First-principles data

Compound; Symmetry; Case; Theory; Remark; Result
monoclinic zirconium dioxide; -; In_Zr; r2SCAN; this charge state isn't settled; "QTAIM charge of the In atom with the defect in the +2 charge state 2.03 e; QTAIM charge of the In atom with the defect in the +1 charge state 2.03 e"
gaseous GeH(OMe)2; -; name: hydridodimethoxogermanium; ωB97M-V without VV10//ωB97X-D3(BJ); not checked against measurements; mean electronic polarisability at zero frequency 10.3 Å³
bixbyite indium(III) oxide; -; Bi_In, charge +2, on the In site with 6 O at 2.18 Å, atom: In with 6 O at 2.10 to 2.30 Å, 3.4 Å from the defect; PBEsol ΔSCF on r2SCAN geometries; such values missed their lab check, which had only other elements; "In 3d XPS chemical shift vs. the equivalent site in the defect-free crystal 0.79 eV; In 3d core-level binding energy shift relative to the average over In sites in the perfect crystal 0.80 eV"
cubic Al3Lu; No. 221; Al_Lu-V_Lu pair; r2SCAN; "this method missed its lab check on diffusion in compounds; a lower path may exist"; "migration barrier E_m 3.74 eV; diffusion activation energy Q, E_f + E_m, stoichiometric composition at 300 °C 6.76 eV"
gaseous IrCp(CO)(PMe3); -; name: carbonyl(cyclopentadienyl)(trimethylphosphine)iridium; ωB97M-V//ωB97X-D3(BJ); -; ΔE_relax (cation, neutral geometry → cation geometry) -0.35 eV
bare Mo(110); -; one impact of a neutral 5 eV H atom, incident along the normal, aimed at a point 0.1 Å from the highest Mo atom, on a line that passes 0.10 Å from Mo at the top and 1.47 Å from Mo 2.1 Å below the top, slab at 0 K, depths below the host's highest atom, negative above it; r2SCAN molecular dynamics; "one trajectory, not a mean; leaves out the loss to the electrons, which may be larger"; "potential energy gained by the system at time 0.3 fs -0.64 eV; potential energy gained by the system at time 2.1 fs -1.82 eV; potential energy gained by the system at time 3.8 fs -2.00 eV; potential energy gained by the system at time 5.9 fs 4.95 eV; potential energy gained by the system at time 6.8 fs 0.89 eV; potential energy gained by the system at time 8.7 fs -2.26 eV"
gas-phase reaction NiCl2(OMe2) → NiCl2 + Me2O; -; -; ωB97M(2)//PBE0-D3(BJ); this method missed its lab check; bond-breaking enthalpy at 298 K 85.6 kJ/mol
gas-phase reaction Ir(acac)(CO)2 → Ir(CO)2 + acac; -; acac: acetylacetonate; RPBE//PBE0-D3(BJ); "not checked against measurements; spin-orbit coupling is treated only roughly"; heat of reaction, ΔH, at 298 K 377.0 kJ/mol
single W adatom on one pseudomorphic layer of Rh grown on Ru(0001); -; -; transition-state theory on r2SCAN+rVV10; "not checked against measurements; the added element's arrangement is assumed"; "hopping rate per path in the easiest direction at 25 °C 460 s⁻¹; hopping rate per path in the easiest direction at 100 °C 43000 s⁻¹; hopping rate per path in the easiest direction at 250 °C 7.5e+06 s⁻¹; hopping rate per path in the easiest direction at 400 °C 1.3e+08 s⁻¹"
hexagonal AgPbY; No. 189; r2SCAN structure; LAK + Boltzmann transport with a constant mean free path; "the same calculation in r2SCAN missed its lab check; so anisotropic that a polycrystal's value can lie far from the mean"; "low-field ordinary Hall constant at 295 K for a field applied along the a direction (positive if hole-like) -53.1 ×10⁻¹⁰ m³/C; ordinary weak-field Hall coefficient at 295 K with the field along the c axis (negative for electron-like carriers) 114 ×10⁻¹⁰ m³/C; directionally averaged low-field Hall coefficient R_0 at T = 295 K 2.63 ×10⁻¹⁰ m³/C"
tungsten substituting for gallium together with added hydrogen near the amorphous Al2O3/amorphous InGa3Zn2O8 interface; -; 0.6 Å into the amorphous InGa3Zn2O8 from interface 1; r2SCAN; "one site in one model; the passivant doesn't stay bonded at the defect; this method missed its lab check"; "bond length O-H (q = +4) 0.971 angstrom; harmonic O–H stretching wavenumber in charge state +4 3678 cm-1; fundamental O-H stretch frequency (anharmonic), charge state +4 3503 cm-1; harmonic O-D bond-stretching wavenumber, charge state q = +4 2678 cm-1; anharmonic O–D stretching-mode wavenumber (q = +4) 2584 cm-1"
amorphous Ga-Zn mixed oxide with a molar Ga-to-Zn ratio of 5:1; -; "Zn atom (neighbours O at 1.96, 1.97, 2.01 and 2.16 Å; nearest metal Zn at 2.86 Å; 5.07 Å from the defect) at an O vacancy holding two H (charge +1; as one H on metal and a hydroxyl; the missing O was bonded to 3 Ga; nearest metals Ga at 1.8 Å, Ga at 1.9 Å, Ga at 2.3 Å, Zn at 2.8 Å and Ga at 3.0 Å)"; LAK on r2SCAN geometries; "a learned potential made the glass; this form is never the stable one in HSE06"; "s-projected atomic spin population (PAW sphere) 0.004 electrons; p-orbital spin population in the atom's PAW sphere 0.002 electrons; local d spin magnetization in the PAW sphere 0.001 electrons"
Cs5Hg19; I4/m; r2SCAN structure; HSE06 + Boltzmann transport with a constant mean free path; the same calculation in r2SCAN missed its lab check; "295 K Hall concentration (unsigned, from the mean Hall coefficient) 0.195 ×10²² cm⁻³; Hall mobility at 295 K divided by the mean free path in nm 6.85 cm² V⁻¹ s⁻¹"
the first transition state in the aqueous oxidation of the Si-Si bond of SiH2(SiH3)-SiH3 (a cluster model of silicon) by H2O2; -; "3 further explicit waters, etchant at 1 mol/L, multistep oxidation; at this point: Si-O forms and 2 H transfers"; B3LYP-D4/C-PCM; -; "Si–Si distance to the leaving group 2.357 angstrom; magnitude of the imaginary vibrational frequency 670 cm-1"
molybdenum–iodine neutral-atom pair in isolation; -; lowest electronic state found, classical scattering by the repulsive part of the potential, by centre-of-mass energy; scalar-relativistic CCSD(T); not checked against measurements; "σ_m at 100 eV 5.68 Å²; σ_m at 300 eV 3.57 Å²; σ_m at 1000 eV 1.94 Å²; σ_m at 3000 eV 1.05 Å²"
orthorhombic nickel monosilicide (NiSi); No. 62; B_i diffusion, in the slowest direction, along [010]; r2SCAN + harmonic transition-state theory; "not checked against measurements; a lower path may have been missed; most of the impurity would be trapped at vacancies, so a measured diffusivity would be lower"; "log10 diffusivity (m²/s, T = 100 °C) -27.1; log10 diffusivity (m²/s, T = 400 °C) -18.0; log10 diffusivity (m²/s, T = 800 °C) -13.8; Arrhenius activation energy E_a of diffusion at 400 °C 1.51 eV; log10 D_0 (D_0 in m²/s, T = 400 °C) -6.7"
heavily Cd-doped GaN (P6₃mc) at a doping level of 9.2×10²⁰ cm⁻³ (2.08% of Ga replaced); -; periodic array of neutral dopants, at the undoped r2SCAN lattice, no spin-orbit coupling; LAK on r2SCAN geometries; not checked against measurements; "Cd character of the CBM 1.2 %; CBM spin splitting (minority − majority) 0.011 eV"
GaMe3 adsorbed on bare α-Al2O3(0001); -; coverage 0.73 per nm², intact; HSE06-D3//r2SCAN+rVV10; "not checked against measurements; at best metastable, as a reacted form is lower in r2SCAN+rVV10"; adsorption energy, defined as E(adsorbate/surface) − E(surface) − E(free adsorbate) -1.85 eV
amorphous In-Ga oxide (In:Ga = 3:1); -; "O atom (bonded to 3 In; 2.98 Å from the defect) at an O vacancy holding one H (charge -1; as H on metal; the missing O was bonded to 3 In and 1 Ga; nearest metals In at 2.0 Å, Ga at 2.1 Å, In at 2.5 Å, In at 3.3 Å and In at 3.6 Å)"; r2SCAN; "not checked against measurements; a learned potential made the glass; it may ionize in a larger cell; metals trap two of the electrons, and in HSE06 such forms are almost never as stable as charge +1; includes a lasting rearrangement of the glass; without the cell's charged background, about 0.2 eV higher per unit of positive charge; with the core hole its sign may differ"; "O 1s binding energy shift in the initial-state approximation, relative to the O mean in the pristine film -0.10 eV; O 1s binding energy shift in the initial-state approximation, relative to the same atom without the defect 0.29 eV"
the reaction SiCl3OH* → SiCl2OH* + Cl* on Ru/Si-terminated CsCl-type RuSi(110); -; -; optB88-vdW//rev-vdW-DF2; the same calculation in rev-vdW-DF2 missed its lab check; "E_TS − E_IS, with the adsorbed reactant as initial state 0.78 eV; energy of the activated complex relative to the reactant in the gas phase 0.18 eV"
w-Zn0.500Mg0.500O with a 180° domain wall on (11-20); -; the armchair inversion boundary, one random arrangement of 240 sites; r2SCAN+rVV10; -; "lattice parameter a of a single domain 3.247 angstrom; monodomain lattice parameter c 5.133 angstrom"
TS3 (Si(CH3)2(NH2)-NHSiH3 + HF, Si–N cleavage path, SiCN cluster model, aq.); -; "3 further explicit waters, etchant at 1 mol/L, associative path; at this point: Si-N breaks and H transfer"; ωB97M-V/SMD//B3LYP-D4; -; "WBI(Si–N_leaving) 0.32; IAO partial charge of the central Si 1.65 e; net atomic charge of the leaving N from IAO population analysis -0.95 e"
gas-phase oxidative addition Rh(C2H4)(acac) + NH3 → RhH(C2H4)(acac)(NH2); -; acac: acetylacetonate; ωB97X-D3(BJ); -; "entropy of reaction at 298 K and 1 bar -152.4 J/(mol K); ΔZPE of reaction 3.6 kJ/mol"
sixfold-coordinated site on ScF3(100); -; reaction Sc(acac)2* + F* + Hacac(g) → Sc(acac)3* + HF(g) at a top Sc atom (originally bonded to 6 F), 1.62 nm² cell; HSE06-D3(BJ)//r2SCAN+rVV10; "not checked against measurements; a state may be metastable; crowded by its periodic images"; reaction energy for uptake of the ligand 1.18 eV
defect complex of an oxygen vacancy and an added fluorine atom near the a-SiO2/a-InGaZnO4 heterointerface; -; 6.4 Å into the amorphous InGaZnO4 from interface 1; HSE06; "one site in one model; shallow levels aren't counted"; stable charge state q for any E_F in the a-InGaZnO4 gap 1 e
amorphous 2:1:2 indium-gallium-zinc oxide; -; "O atom (bonded to 2 In, 1 Ga and 1 Zn; 3.47 Å from the defect) at an O vacancy holding one H (charge -1; as H on metal; the missing O was bonded to 2 In and 2 Zn; nearest metals In at 2.2 Å, In at 2.2 Å, Zn at 2.5 Å, Zn at 2.9 Å and Zn at 3.0 Å)"; LAK on r2SCAN geometries; "such values missed their lab check; a learned potential made the glass; it may ionize in a larger cell; metals trap two of the electrons, and in HSE06 such forms are almost never as stable as charge +1; includes a lasting rearrangement of the glass"; C_Q (e²qQ/h) of ¹⁷O -1.09 MHz
aqueous reaction Si(NH2)2F-NH2 + HF2⁻ (Si–N scission, SiN_x cluster model); -; 3 further explicit waters, etchant at 1 mol/L, associative path; ωB97M-V/C-PCM//B3LYP-D4; "this method missed its lab check; the change with temperature is unreliable; ωB97M-V's Si-N barriers are far below those from measured etch rates"; log10 k (Eyring, per bond, k in s⁻¹, 80 °C, 1 M etchant) 3.6
P21/c-phase ZrO2 doped with yttrium (6.25% of cations), with oxygen vacancies on 1.56% of oxygen sites for charge compensation and on another 3.12% without compensation; -; stress-free, one quasi-random Zr30Y2O61 cell; HSE06; not checked against measurements; calculated electronic band gap (counting any defect levels) 2.15 eV
amorphous Al2O3 between Ru(0001) electrodes; -; "Al atom (bonded to 3 O at 1.74 to 1.86 Å and 3 Ru at 2.60 to 2.73 Å; 2.1 Å into the amorphous Al2O3 from the electrode's outer plane) in a stack"; PBEsol ΔSCF on r2SCAN geometries; "atoms' shifts narrowly missed their lab check; one small model of the interface; the stack has a lower, rebuilt form; the shift's zero is unsure by a few tenths of an eV; the frozen core made Al's shifts 12% off in test molecules"; "Al 2p core-electron binding energy shift (ΔCEBE), zeroed at the mean for amorphous Al2O3 lying 3 to 5.5 Å from the metal -1.31 eV; initial-state contribution to the Al 2p core-level shift relative to the mean line in the amorphous Al2O3 at 3 to 5.5 Å from the metal -0.38 eV; final-state screening component of the Al 2p XPS shift relative to the mean line 3–5.5 Å into the amorphous Al2O3 from the metal -0.93 eV"
a Si dangling bond (backed by three Si) near the interface of Al2O3 on Si(001); -; 0.6 Å into the Si from interface 2, the lower (001) face of Si against Al2O3, Fermi level at the VBM of Si, against H2 molecules; r2SCAN; "one site in one model; not checked against measurements"; "E_form(q = +1) with respect to the H-passivated site 1.40 eV; E_form(q = 0) with respect to the H-passivated site 1.16 eV; E_form(q = -1) with respect to the H-passivated site 1.66 eV"
GaN in the zinc blende structure with magnesium occupying 8.33% of the cation sites and oxygen 8.33% of the anion sites; -; stress-free, one quasi-random Ga44Mg4N44O4 cell; r2SCAN+rVV10; the same calculation in HSE06 missed its lab check; calculated electronic band gap (counting any defect levels) 2.10 eV
OH neutral loss (MoCl4(OH)⁻ → MoCl4⁻, gas phase); -; -; ωB97M-V//ωB97X-D3(BJ); not checked against measurements; ΔE of dissociation at 0 K 3.63 eV